## CHNH2 adsorbed on Rh(111)
rev-vdW-DF2 results
d_min(C–Rh), adsorbate C to surface Rh: 2.03 Å
d_min(N–Rh), adsorbate N to surface Rh: 2.11 Å
internal C-H bond length of the adsorbate: 1.10 Å
internal C-N bond length of the adsorbate: 1.47 Å
internal N-H bond length of the adsorbate: 1.03 Å